Calculated properties

PBEsol+DMFT gives delafossite PdCoO₂ (No. 166) (+1.2% shear, axes [11-20] and [0001]) a max. long-lived d moment (PM state) of 0.092 Bohr magnetons, a max. instantaneous d moment of 1.033 Bohr magnetons and an effective mass enhancement of 1.222.
DFT (r2SCAN) gives Cl6 Hg1 In1 Tl1 (No. 149) an E_form of -1.2 eV/atom.
DFT (PBEsol) predicts that Au1 S2 Sc1 (No. 166) (remark: without LO-TO splitting) has a top zone-centre optical mode of 418 cm^-1.
DFT (PBEsol) gives CuInAl3GaO8 (R3m) a wavenumber of the lowest-lying optical phonon at the Brillouin zone centre (negative if imaginary) of 81.40 cm^-1.
hybrid DFT (HSE06) gives Ca3BBiO3 (P63/mmc) a calculated energy gap of 2.6 eV.
hybrid DFT (HSE06) predicts that As1 Au1 K1 Rb1 (No. 11) (-2.25% equibiaxial strain in (010), other strain components zero) has a calculated smallest direct gap of 1.581 eV.
DFT (PBEsol) predicts that wurtzite GaAs has a calculated smallest direct gap of 0.433 eV. Experimentally, GaAs (zincblende, F-43m) has a band gap of 1.43 eV.
DFT-LDA predicts that ordered BaZr₀.₅Ti₀.₅O₃ (No. 225) (remark: doubtful: it includes the strain energy of another functional's geometry) has a BaTiO₃–BaZrO₃ mixing energy (R3m endmembers as reference) of -5.664 meV atom⁻¹.